First-principles data

| compound | system | functional | remark | isotropic ⁶⁷Zn hyperfine coupling [MHz] | principal ⁶⁷Zn hyperfine value (smallest in size) [MHz] | principal ⁶⁷Zn hyperfine value (middle in size) [MHz] | principal ⁶⁷Zn hyperfine value (largest in size) [MHz] |
|---|---|---|---|---|---|---|---|
| amorphous phase of In-Ga-Zn-O with 1:3:6 cation stoichiometry | Zn atom (neighbours O at 1.88, 1.90, 1.96 and 2.11 Å; nearest metal Zn at 2.89 Å; 4.42 Å from the defect) at interstitial H (charge 0; as H on metal; nearest metals Zn at 1.7 Å, Zn at 1.7 Å, Zn at 2.8 Å, Zn at 3.0 Å and Zn at 3.1 Å) | HSE06 on r2SCAN geometries | a learned potential made the glass; the structure isn't a minimum in HSE06; the isotropic part lacks core polarization; this form is never the stable one in HSE06 | -38.6 | -28.2 | -39.6 | -48.1 |
| amorphous phase of In-Ga-Zn-O with 1:1:4 cation stoichiometry | Zn atom (neighbours O at 1.88, 1.97, 2.03 and 2.17 Å; H at 1.83 Å; nearest metal Zn at 2.84 Å; 1.83 Å from the defect) at interstitial H (charge 0; as H on metal; nearest metals Zn at 1.8 Å, Zn at 2.1 Å, Ga at 2.4 Å, Zn at 2.4 Å and Zn at 2.9 Å) | LAK on r2SCAN geometries | a learned potential made the glass; the isotropic part lacks core polarization; this form is never the stable one in HSE06 | -40.6 | -26.1 | -41.0 | -54.7 |
| amorphous oxide of Ga and Zn in the atomic ratio 1:1 | Zn atom (neighbours O at 1.95, 2.00, 2.06 and 2.23 Å; nearest metal Zn at 2.73 Å; 1.96 Å from the defect) at an O vacancy (charge +1; the missing O was bonded to 1 Ga and 2 Zn; nearest metals Zn at 1.6 Å, Zn at 2.0 Å, Ga at 2.8 Å, Ga at 3.2 Å and Ga at 3.4 Å) | HSE06 on r2SCAN geometries | not checked against measurements; a learned potential made the glass; the isotropic part lacks core polarization; this form is never the stable one in HSE06 | 126 | 118 | 120 | 141 |
| low-density amorphous InGaZnO₄ (5.53 g/cm³) | Zn atom (neighbours O at 1.86, 1.90, 2.17 and 2.21 Å; nearest metal Zn at 2.75 Å; 2.64 Å from the defect) at an O vacancy holding one H (charge 0; as H on metal; the missing O was bonded to 1 In, 2 Ga and 1 Zn; nearest metals Ga at 1.8 Å, In at 2.5 Å, Ga at 2.6 Å, Zn at 2.6 Å and Zn at 3.3 Å) | LAK on r2SCAN geometries | not checked against measurements; a learned potential made the glass; it may ionize in a larger cell; the isotropic part lacks core polarization; this form is never the stable one in HSE06 | 2.2 | 1.3 | -7.3 | 12.5 |